- hydrogenated amorphous silicon carbonitride (a-SiCN:H, 39 at.% H, Si₃₆N₂₂C₂₈H₅₄ cell), reaction Si-N + H2 → Si-H + H-N of one molecule with one Si-N bond, at one 1.78 Å bond picked as typical, with the attacked Si bonded to 3 N and 1 C, and the leaving N to 3 Si at angles of 120° and 125° to the bond: transition-state theory on r²SCAN+rVV10 (remark: not checked against measurements; the glass is a bond-switching model; other bonds change too; the highest of 3 saddles; a higher saddle may lie on the way; no tunnelling or back reaction) decadic logarithm of the kinetic prefactor in s⁻¹ with the zero-point vibrational term at 25 °C 10.6, log10 of the rate constant in s⁻¹ from the pre-reaction complex at 400 °C -6.7, log10 of the rate in s⁻¹, normalized per bond, at the equilibrium gas loading for 1 bar and 400 °C -11.2, decadic logarithm of the kinetic prefactor in s⁻¹ with the zero-point vibrational term at 400 °C 10.7, log10 of the rate constant in s⁻¹ from the pre-reaction complex at 900 °C 0.5, log10 of the rate in s⁻¹, normalized per bond, at the equilibrium gas loading for 1 bar and 900 °C -3.8
- amorphous SiC:H with a hydrogen content of 42 at.% (simulation cell Si₄₀C₄₄H₆₀), reaction Si-Si + NH3 → Si-NH2 + H-Si of one molecule with one Si-Si bond, at one 2.33 Å bond picked as typical, with the attacked Si bonded to 1 H, 1 C and 2 Si, and the leaving Si to 3 C and 1 Si at angles of 99°, 103° and 114° to the bond: transition-state theory on r²SCAN+rVV10 (remark: not checked against measurements; the glass is a bond-switching model; other bonds change too; no tunnelling or back reaction) decadic logarithm of the kinetic prefactor in s⁻¹ with the zero-point vibrational term at 900 °C 11.8
- porous organosilicate glass (SiCOH) with a CH3:Si ratio of 2:3 (Si₂₇C₁₈O₄₅H₅₄ model), reaction Si-O + HCl → Si-Cl + H-O of one molecule with one Si-O bond, at one 1.63 Å bond picked for a low transition state, with the attacked Si bonded to 3 O and 1 C, and the leaving O to 2 Si at an angle of 144° to the bond: transition-state theory on r²SCAN+rVV10 (remark: not checked against measurements; the glass is a bond-switching model; rough, as the saddle's unstable mode wasn't resolved; no tunnelling or back reaction) decadic logarithm of the kinetic prefactor in s⁻¹ with the zero-point vibrational term at 900 °C 11.4
- Si₃₆F₈O₆₈ model of FSG (SiOF) containing 7 atom % F, reaction Si-F + H2O → Si-OH + HF of one molecule with one Si-F bond, at one 1.58 Å bond picked as typical, with the attacked Si bonded to F at 1.58, O at 1.60, O at 1.62 and O at 1.62 Å, and the leaving F to 1 Si: transition-state theory on r²SCAN+rVV10 (remark: not checked against measurements; the glass is a bond-switching model; no tunnelling or back reaction) decadic logarithm of the kinetic prefactor in s⁻¹ with the zero-point vibrational term at 25 °C 12.6, log10 of the rate constant in s⁻¹ from the pre-reaction complex at 400 °C 1.8, log10 of the rate in s⁻¹, normalized per bond, at the equilibrium gas loading for 1 bar and 400 °C -1.4, decadic logarithm of the kinetic prefactor in s⁻¹ with the zero-point vibrational term at 400 °C 11.7, log10 of the rate constant in s⁻¹ from the pre-reaction complex at 900 °C 5.7, log10 of the rate in s⁻¹, normalized per bond, at the equilibrium gas loading for 1 bar and 900 °C 1.6